DFT results

* TiN(111) with a full layer of O in place of the next N layer, with adsorbed NF$_{3}$, not dissociated, surface concentration 1.08E14 cm-2: r2SCAN+rVV10 (remark: an idealized termination; at best metastable, as a reacted form is lower in r2SCAN+rVV10) net Bader charge on the adsorbate 0.00 e, work function change on adsorption 0.05 eV